First-principles data

TaMo (100) surface in Cmmm, No. 65, 9.6 Å film | PBEsol | specific surface energy: 3.58 J/m²
YRuBi (110) surface in F-43m, No. 216, 7.1 Å film | MACE-MPA-0 (machine-learned potential) | specific surface energy: 0.78 J/m²
CuO (copper(II) oxide) in P42/mmc, No. 131, (101) facet, 5.1 Å film | PBE | specific surface energy: 0.46 J/m²
α-GeTe in R3m, (11-20) surface, 8.3 Å film | PBEsol | specific surface energy: 0.32 J/m²
rh-indium sesquioxide (0001) surface, 7.2 Å film | LDA | specific surface energy: 1.34 J/m²
LiFeAs (lithium iron arsenide) in P4/nmm, No. 129, (100) facet, 7.5 Å film | LDA (remark: doubtful: it includes the strain energy of another functional's geometry) | specific surface energy: 1.72 J/m²
BaCaZr2O6 (100) surface in Imm2, No. 44, 5.8 Å film | AM05 (remark: doubtful: it includes the strain energy of another functional's geometry) | specific surface energy: 0.97 J/m²
Al3PAs2 (11-20) surface in P3m1, No. 156, 9.9 Å film | PBE+D3 (remark: doubtful: it includes the strain energy of another functional's geometry) | specific surface energy: 0.94 J/m²
Ca2AgGa in Amm2, (010) surface, 6.1 Å film | PBE (remark: doubtful: it includes the strain energy of another functional's geometry) | specific surface energy: 0.82 J/m²
In2Al2BAs5 (010) surface in Cm, No. 8, 7.9 Å film | PBEsol | specific surface energy: 0.59 J/m²
MgScPtSi (10-10) surface in P63mc, No. 186, 11.2 Å film | MACE-MPA-0 (machine-learned potential) | specific surface energy: 1.24 J/m²
perovskite strontium tin oxide (001) surface in Pnma, No. 62, 5.8 Å film | PET-OMAD-S+D3(BJ) (machine-learned potential) | specific surface energy: 1.45 J/m²
Pd4Ni2Si3 (010) surface in Amm2, No. 38, 15.9 Å film | PBEsol | specific surface energy: 2.14 J/m²
tetragonal zirconium oxide (100) surface, 5.4 Å film | PBEsol (remark: doubtful: it includes the strain energy of another functional's geometry) | specific surface energy: 1.80 J/m²; vs expt.: ZrO2 (tetragonal, P42/nmc): mean surface energy = 0.9 J/m² (powder, nanostructure, surface enthalpy, nanocrystalline, area from XRD crystallite size, oxide melt solution calorimetry)
MgGeN2 (magnesium germanium nitride) in P3m1, No. 156, (11-20) facet, 4.8 Å film | revPBE+D3(BJ) (remark: doubtful: it includes the strain energy of another functional's geometry) | specific surface energy: 1.83 J/m²
W2MoGe2Si4 (010) surface in Imm2, No. 44, 4.9 Å film | PET-OMAD-S (machine-learned potential) | specific surface energy: 2.28 J/m²